{"compound": "trigonal ordered HfTe0.5Se1.5", "space_group": "P3m1", "method": "PBE", "remark": "doubtful: it includes the strain energy of another functional's geometry", "ΔE_mix vs. P-3m1 HfSe2 and P-3m1 HfTe2 [meV atom⁻¹]": 4.004}